Simulation summary

According to r²SCAN, interstitial H paired with interstitial O in hexagonal ruthenium (space group No. 194) (96-site supercell, H–O distance 4.14 Å, no shared host neighbors, H coordinated by 6 Ru and O by 4 Ru) (remark: not checked against measurements) has a binding energy (positive if they attract) of -0.004 eV.
At the RPBE on rescaled r2SCAN geometries level, the Al-Co complex formed by replacing two Cu atoms with one Al and one Co in cubic copper (space group No. 225) (cell with 108 lattice sites, actual separation 2.55 Å, nominal site separation 2.53 Å, 4 mutual host neighbours) (remark: the same calculation in r2SCAN missed its lab check on indium's pairs in Cu and Ag) shows a binding energy (positive if they attract) of 0.121 eV.
At the rev-vdW-DF2 on r2SCAN+rVV10 geometries level, one Ca atom adsorbed on free-standing monolayer h-BN perforated by a six-atom (one-ring) hole (remark: the same calculation in r2SCAN+rVV10 missed its lab check) shows a binding energy (at its deepest site, against the free atom, positive if bound) of 5.69 eV and an energy relative to an adatom on the pristine sheet (at its deepest site) of -5.48 eV.
At the PBEsol on rescaled r2SCAN geometries level, the Mn-H pair (Mn on Co's site and interstitial H) in Co (space group Fm-3m) (108-site supercell, 1.84 Å apart, sharing 4 host neighbours, H beside 5 Co) (remark: not checked against measurements) shows a binding energy (positive if they attract) of 0.064 eV.